Formula  Method  Remark  E$_{a}$ for hopping along the fast-diffusion direction [eV]
W monomer on Cu(111) with a quarter of the first-layer atoms replaced by Mn  r2SCAN+rVV10  not checked against measurements; the search for paths was incomplete; a saddle lies slightly off the traced path; functionals disagree on its spin; the added element's arrangement is assumed  0.183